Calculated properties

We ran RPBE//rev-vdW-DF2 on the reaction Si2H6* → 2 SiH3* on Ni/Si-terminated NiSi(111) precovered with 0.6 iPr-dad per nm² (1.54 nm² cell, iPr-dad: 1,4-diisopropyl-1,4-diazabutadiene) (remark: an adsorbed state may be short-lived; the reactant is unbound in this method, so this means little) and found that its activation energy from the adsorbed reactant is 0.59 eV. We ran binary-encounter-Bethe (BEB) theory on G0W0 levels//ωB97X-D3(BJ) on gaseous SnH3Cl (name: chlorotrihydridotin) (remark: not checked against measurements) and found that its electron kinetic energy at the ionisation cross-section peak (E_peak) is 60 eV. When the Ge_Y–Zr_Y complex in cubic yttria (most favourable atomic arrangement for each defect charge) is calculated with r2SCAN (remark: not checked against measurements), the relaxation volume in charge state -2 with the Fermi level at the valence band maximum is 5.1 Å^3, the Ω_rel for q = -2 with EF at the conduction-band minimum is -3.6 Å^3, the lowest (most negative or least positive) strain derivative of the formation energy among defect orientations, (001) biaxial tension, charge state -2, Fermi level at the valence band maximum is -108 meV/%, the largest (most positive) strain derivative of the formation energy among defect orientations, (001) biaxial tension, charge state -2, Fermi level at the valence band maximum is -3 meV/%, the strain derivative of the defect formation energy for uniaxial stress along [110] (tensile strain positive), charge state -2, EF at the VBM, minimum over defect orientations is -54 meV/% and the maximum strain derivative of the defect formation energy over orientations, uniaxial tension along [110], charge state -2, Fermi level at the VBM is 51 meV/%. We ran r2SCAN on an O atom (neighbours Ga at 1.83 Å (which has 4 O), Zn at 1.93 Å (3 O), Zn at 2.05 Å (4 O); 3.37 Å from the defect) at an O vacancy with one H 2.9 Å away (charge 0; as H on metal; the missing O was bonded to 1 Ga and 3 Zn; the metals nearest to the vacant site are Zn at 1.7 Å, Zn at 1.9 Å, Ga at 3.4 Å, Zn at 3.4 Å and Ga at 3.6 Å) in amorphous ternary oxide containing gallium and zinc in a mole ratio of 1 to 2 (remark: a learned potential made the glass; this form is never the stable one in HSE06) and found that its integrated s spin density within the atom's PAW sphere is 0.004 electrons and its np↑ − np↓ within the atomic PAW sphere is 0.029 electrons. We ran r2SCAN on HSE06 geometries on the Be_Ga–Mg_Ga complex in gallium(III) nitride (charge -1, spin 1/2, about C1 symmetry, nucleus: Ga with 4 N at 1.94 to 1.96 Å, 3.44 Å from the atom with the most spin) and found that its spin density integrated over the atom's Voronoi cell is -0.003 electrons. When Ga on Zr's site next to Nb on Zr's site in monoclinic ZrO2 (P21/c) (charge 0, atom: Nb with 7 O at 1.93 to 2.33 Å, part of the defect) is calculated with r2SCAN ΔSCF (remark: such values missed their lab check, which had only other elements), the ΔEB(Nb 3d) relative to Nb_Zr (q = +1) is -0.39 eV, the Nb 3d initial-state CLS vs. Nb_Zr (q = +1) is -0.41 eV and the final-state component of the Nb 3d CLS (vs. Nb_Zr with q = +1) is 0.02 eV. We ran r2SCAN on Th diffusion along the Σ5(310)[001] STGB in fcc Ir (remark: this method missed its lab check) and found that its Em of the substitutional Th–Ir vacancy pair along [001] is 3.39 eV, its Em of the substitutional Th–Ir vacancy pair along [13̄0] is 3.10 eV, its diffusion barrier of the Th interstitial or interstitialcy along [001] is 3.32 eV and its diffusion barrier of the Th interstitial or interstitialcy along [13̄0] is 3.59 eV. When HF₂⁻-induced splitting of Si(GeH₃)₃-OH (SiGe model cluster) at its Si–O bond under aqueous conditions (associative attack at 1 molar etchant, with 3 more water molecules included explicitly) is calculated with ωB97M-V/C-PCM//B3LYP-D4 (remark: this method missed its lab check; in ωB97M-V/SMD it lies below a neighboring minimum, so is no barrier from that side), the Gibbs energy of the Si–O cleavage/H-transfer transition state TS2 at 25 °C relative to the reactants at infinite separation is 41.5 kJ mol⁻¹. When an O atom (neighbours Ga at 1.82 Å (which has 4 O), Ga at 1.94 Å (5 O), Zn at 1.99 Å (4 O)) in amorphous InGaZnO4 (cooled at 270 K/ps) (defect-free, quenched sample 8, 1 eV broadening, energy scale calibrated to ZnO's measured peak) is calculated with LAK with a full core hole on r2SCAN geometries (remark: such values missed their lab check; a learned potential made the glass), the O K-edge XANES onset energy at σ = 0.25 Mb is 531.83 eV, the O K-edge absorption centroid position in the 528–548 eV window is 539.12 eV, the X-ray absorption peak energy Ep (O K edge, 1st of 4 peaks) is 534.0 eV, the O K-edge XAS peak position (peak 2 of 4) is 536.5 eV, the E_peak (O K-edge absorption, peak 3 of 4) is 539.0 eV and the energy of the 4th of 4 peaks in the oxygen K-edge X-ray absorption spectrum is 542.9 eV. When Cr on Si's site in Si2N2O (Cmc21) (charge 0, spin 1, about C1 symmetry, nucleus: Si with 1 O at 1.62 Å and 3 N at 1.71 to 1.73 Å, 3.14 Å from the atom with the most spin) is calculated with HSE06 (remark: the isotropic part lacks core polarization), the ²⁹Si a_iso is -8.51 MHz and the b(²⁹Si) (A∥ = a + 2b) is -0.92 MHz. We ran TASK on r2SCAN geometries on Zn2SnO4 (P4122) with F on 1.56% of the O sites (7.7×10²⁰ cm⁻³) (periodic array of neutral dopants, site beside 3 Zn and 1 Sn, at the undoped r2SCAN lattice, site symmetry 1, no spin-orbit coupling) (remark: the same calculation in HSE06 missed its lab check; another form is close in energy, and other methods may prefer it) and found that its rigid-band optical mass m*_opt along c of the undoped crystal at matched electron density is 0.421 mₑ and its optical effective mass perpendicular to the c axis (undoped host, rigid bands, same electron concentration) is 0.414 mₑ. We ran r2SCAN with semicore states on an O atom (bonded to 2 Ga and 1 Zn at 1.84 to 2.10 Å) (the lower in coupling of 2 such) in amorphous ternary oxide containing gallium and zinc in a mole ratio of 2 to 1 (sample 6, generated by quenching, no defect introduced) (remark: such values missed their lab check; a learned potential made the glass) and found that its C_Q(¹⁷O) is 4.02 MHz. We ran rev-vdW-DF2//r2SCAN+rVV10 on the reaction Cl* + H* → HCl(g) (recombinative desorption) at two neighbouring rebonded atoms at a step's foot (Si-Cl and Ge-H) on 2×1-reconstructed Si(001) with rebonded SB steps, otherwise H-terminated (surface supercell of 4.73 nm²) (remark: not checked against measurements) and found that its ΔE to the non-interacting products (reaction energy) is 2.73 eV. When gaseous CoCl(tmeda) (name: chloro(tetramethylethylenediamine)cobalt) is calculated with G0W0@ωB97X-D3(BJ)//ωB97X-D3(BJ) (remark: not checked against measurements), the binding energy of the occupied level numbered 7 from the HOMO, degenerate sets counted once is 7.5 eV, the binding energy of the occupied level numbered 8 from the HOMO, degenerate sets counted once is 8.1 eV, the binding energy of the occupied level numbered 9 from the HOMO, degenerate sets counted once is 9.3 eV, the binding energy of the occupied level numbered 10 from the HOMO, degenerate sets counted once is 9.3 eV, the binding energy of the occupied level numbered 11 from the HOMO, degenerate sets counted once is 9.5 eV and the binding energy of the occupied level numbered 12 from the HOMO, degenerate sets counted once is 9.6 eV. When the aqueous cleavage of the Si-O bond of SiF3-OSiH3 (a cluster model of SiO2) by OH⁻ (no further explicit waters, etchant at 1 mol/L, associative path) is calculated with r2SCAN-D4/SMD//B3LYP-D4 (remark: this method missed its lab check; the change with temperature is unreliable; with so few waters the barrier may be far off), the per-bond log10 TST rate (rate in s⁻¹) for 1 M etchant at T = 80 °C is 0.3. When HCOOH* → HCO* + OH* on CO-precovered Ru(0001) (5.9 CO/nm²) (A = 1.02 nm²) is calculated with harmonic transition-state theory on RPBE//rev-vdW-DF2 (remark: an adsorbed state may be short-lived), the log10(k_rev/s⁻¹) at 300 °C, per site at unit coverages is 6.6.